Computed values

compound  functional  remark  result
amorphous SiO2–K2O–GeO2 (58.8 mol% SiO2, 17.6 mol% K2O, 23.5 mol% GeO2)  r2SCAN+rVV10  a learned potential made the glass; the cells have voids  Cahill-Pohl minimum thermal conductivity at 300 K 0.75 W/(m K); Cahill-Pohl minimum thermal conductivity at high temperature 0.81 W/(m K); longitudinal speed of sound 4.28 km/s; transverse speed of sound 2.50 km/s
amorphous In2O3–GeO2–SiO2 (33.3 mol% In2O3, 40 mol% GeO2, 26.7 mol% SiO2)  r2SCAN+rVV10  a learned potential made the glass  Cahill-Pohl minimum thermal conductivity at 300 K 0.90 W/(m K); Cahill-Pohl minimum thermal conductivity at high temperature 0.99 W/(m K); longitudinal speed of sound 4.81 km/s; transverse speed of sound 2.55 km/s
amorphous Si82Ta18 oxynitride with 36% N  a learned potential  -  density 3.657 g/cm³; number density 73.787 atoms/nm³; mean coordination of the cations 4.176
amorphous B38Si37Al25 oxynitride with 36% N  r2SCAN with HSE06's shift  a learned potential made the glass  calculated Tauc gap 5.489 eV; refractive index at 633 nm 1.705